Computed values

ZnScS₂ (No. 166)
functional: AM05
volume: 17 Å³/atom

Ag₂CuAl₃ (No. 65)
functional: DFT-HSE06
calculated band gap: 0.0 eV